Computed values

Crystal	Symmetry	System	Method	Result
La<sub>4</sub>B<sub>6</sub>O<sub>15</sub>	C2/c	-	r²SCAN shifted to the HSE06 gap	refractive index at 589 nm for light polarized along b 1.84; index of refraction at 589 nm almost perpendicular to the ab-plane 1.86; RI at 589 nm (vibration direction 7° from a) 1.87
K2PuSbTe4	P2/m	-	r²SCAN+rVV10	formation energy -1.03 eV/atom
Ru<sub>5</sub>CuAl<sub>6</sub>	Immm	-	DFT-r2SCAN	average volume per atom 13.2 Å³/atom
TaV<sub>2</sub>Ga	P4/mmm	-	DFT-r2SCAN	largest sphere-integrated spin magnetisation 1.80 μB
CdVO<sub>3</sub>	Pnma	-	r²SCAN+U	per-atom electron population of the occupied Cd(4d) states 9.9; occupied Cd 4d band centre relative to the VBM -7.73 eV; per-atom electron population of the occupied V(3d) states 3.0; occupied V 3d band centre relative to the VBM -3.69 eV; per-atom electron population of the occupied O(2p) states 5.0; occupied O 2p band centre relative to the VBM -4.04 eV
LaPt2Sn2	P21/m	119Sn Mössbauer spectrum	DFT-r2SCAN	site-averaged isomer shift δ<sub>IS</sub> (CaSnO<sub>3</sub> or SnO<sub>2</sub> reference) 1.61 mm/s
CsBa<sub>2</sub>PuO<sub>6</sub>	P2<sub>1</sub>/c	-	DFT-HSE06	calculated smallest direct gap 3.30 eV
Er<sub>2</sub>MoO<sub>6</sub>	C2/c	-	DFT-r2SCAN	formation energy -3.25 eV/atom